DFT results

Task: estimate the HSE06 result for a Zr-site vacancy (V_Zr) in monoclinic ZrO2 (P21/c, #14) (lowest-energy structure taken separately for each charge) (remark: not checked against measurements).
Answer: Ω_rel for q = -4 with EF at the valence-band maximum 7.7 Å^3, charge-state -4 relaxation volume, Fermi level pinned to the conduction band edge 10.0 Å^3, linear strain dependence of the formation energy under in-plane biaxial tension on (001), defect charge -4, Fermi level pinned at the valence band edge -328 meV/% and strain sensitivity of the charged-state formation energy at the VBM, q = -4, uniaxial tensile stress along [100], signed per unit tensile strain -181 meV/%

Task: estimate the RPBE//r2SCAN+rVV10 result for the reaction Ga(OCH3)* + F* + Si(CH3)3(OCH3)(g) → Ga(OCH3)2* + SiF(CH3)3(g) at a top Ga atom (originally bonded to 5 F) on five-coordinate site of GaF3(01-12) (cell area 2.01 nm²) (remark: not checked against measurements; a state may be metastable).
Answer: reaction energy of ligand uptake 0.12 eV